Computed values

trigonal CdHg2Te3 (P3m1), in the unit cell of Hg2ZnTe3 by MACE-MPA-0 (machine-learned potential) -> bulk modulus 47 GPa
Al5P2As3 (R3m) by PBE+D3 -> bulk modulus 76 GPa
SrCo3O4 (Pm-3m) by PET-OMat-S (machine-learned potential) -> bulk modulus 131 GPa
trigonal In6P2NAs3 (P31m) by MACE-MPA-0 (machine-learned potential) -> bulk modulus 62 GPa
cubic BST 50/50 (Fm-3m) by r2SCAN -> bulk modulus 185 GPa
WCoNiPdSi8 (R3m) by PET-OMat-S (machine-learned potential) -> bulk modulus 149 GPa
wurtzite cadmium(II) sulfide by BLYP -> bulk modulus 46 GPa; vs experimental value: bulk modulus = 62 GPa (wurtzite, 298 K)
tetragonal NaCsF2 (P4/mmm) by PBE -> bulk modulus 26 GPa
monoclinic Ni3PtGe2Si2 (Pm) by SevenNet-l3i5 (machine-learned potential) -> bulk modulus 147 GPa
monoclinic TiZrMg4O8 (C2/m) by MACE-MPA-0+D3(BJ) (machine-learned potential) -> bulk modulus 157 GPa
In3GaAl2Sb6 (P-4m2) by PBEsol -> bulk modulus 48 GPa
trigonal MnHgS2 (P3m1) by MACE-MPA-0 (machine-learned potential) -> bulk modulus 44 GPa
orthorhombic Mo2S3Te (Imm2) by MACE-MPA-0+D3(BJ) (machine-learned potential) -> bulk modulus 64 GPa
TiOsSb (P31m) by MACE-MPA-0 (machine-learned potential) -> bulk modulus 142 GPa
cubic K3SbTe4 (I-43m) by PBEsol -> bulk modulus 13 GPa
monoclinic NiCoSiS4 (Cm) by MACE-MPA-0 (machine-learned potential) -> bulk modulus 71 GPa
trigonal AlGa3In2P6 (P3m1), in the unit cell of In2Ga3AlAs6 by SevenNet-l3i5 (machine-learned potential) -> bulk modulus 40 GPa
rock salt titanium monocarbide by PBE -> bulk modulus 250 GPa; vs experimental value: bulk modulus = 242 GPa (NaCl structure, from elastic constants)
WMo3N4 (P-3m1) by PET-OMAD-S (machine-learned potential) -> bulk modulus 352 GPa
tetragonal BiZnBaF (P4/nmm) by PET-MAD-S 1.6+D3(BJ) (machine-learned potential) (remark: doubtful: the cell is unstable against strain in DFT) -> bulk modulus 40 GPa
zinc-blende SiGe (F-43m) by PBEsol -> bulk modulus 81 GPa
WO3 (P4/nmm) by PBEsol -> bulk modulus 187 GPa; vs experimental value: WO3 (P21/c): bulk modulus = 27 GPa
cubic In3La (Pm-3m) by PW91 -> bulk modulus 47 GPa
TiMoN2 (P-6) by PET-OMat-S (machine-learned potential) -> bulk modulus 267 GPa